First-principles data

According to r2SCAN+rVV10, the etch step CCl4(g) → CCl3 (near the surface, with no covalent bond to it) + Cl (on 1 Ti), with the surface's Ti-O and Ti-O parted, where the CCl3 is held as a cation (CCl4 breaking its C-Cl bond) on clean anatase TiO2(001) (1.28 nm² cell) (remark: not checked against measurements; the surface is metastable, as it has a lower form) has an adsorption energy before reaction (negative if bound) of -0.61 eV and a reaction energy (from the separated reactants to the product) of -0.03 eV.